formula	symmetry	functional	result	lab value
(100) orthorhombic Mg₁₀SrLi₂ surface	Fmmm	DFT-r2SCAN	surface energy 0.67 J/m2	-
CuInSnS4	I-4	r²SCAN+rVV10	density 4.36 g/cm³; energy above competing phases 65 meV/atom; cohesive energy 3.77 eV/atom	CuInSnS4 (cubic, Fd-3m): density = 4.906 g/cm³ (calculated from X-ray cell)